PBE run on intermetallic LaY (space group P3m1, trigonal) finished: computed band gap = 0.00 eV; vs measured: LaY (phase not stated): band gap = 0 eV (a metal, no gap)
HSE06@PBE run on 2H-tin disulfide, two-dimensional structure, 4-layer-thick film finished: computed band gap = 2.20 eV; vs measured: SnS2 (P-3m1): band gap = 2.27 eV (monolayer)
HSE06 run on t-zirconia(100), film thickness 7.2 Å finished: computed band gap = 5.10 eV; vs measured: bulk ZrO2 (tetragonal, P42/nmc): band gap = 5.8 eV
HSEsol run on yttrium scandium indium nitride (YScIn2N4) (space group R-3m, rhombohedral) finished: computed band gap = 3.03 eV
LDA run on intermetallic LuAl3 (space group P6_3/mmc, hexagonal) finished: computed band gap = 0.00 eV; vs measured: LuAl3 (Pm-3m): band gap = 0 eV (a metal, no gap)
SCAN run on Sn2SbBr (space group R-3m, rhombohedral) finished: computed band gap = 0.00 eV
HSEsol run on InAlO3 (space group R3m) finished: computed band gap = 3.55 eV
PBEsol run on ordered Sc0.5Al0.5N(11-20) (space group P3m1, trigonal), film thickness 8.3 Å finished: computed band gap = 2.16 eV